DFT results

Compound & Space group & Theory & Mean net atomic charge of Ba from Bader analysis [e] & Mean net atomic charge of Cu from Bader analysis [e] & Mean net atomic charge of Pu from Bader analysis [e] & Mean net atomic charge of Se from Bader analysis [e] \\
\hline
orthorhombic BaCuPuSe3 & Cmcm & r2SCAN+rVV10 & 1.45 & 0.30 & 1.69 & -1.15 \\